Compound & Space group & Method & Mean density of states in a window of roughly ±0.4 eV centred on E$_F$ [states/eV per atom] \\
\hline
InAu$_2$Ni & #123 & vdW-DF3-opt2 & 0.472 \\